DFT results

DFT-r2SCAN run on natrotantite (Ta4Na2O11) finished: unit-cell edge length a = 6.210 Å, c = 36.691 Å [observed: a = 6.198 Å (natrotantite)]
LC-ωPBE run on monoclinic thallium gallium diselenide, on the r2SCAN+rVV10 structure finished: calculated direct band gap = 5.98 eV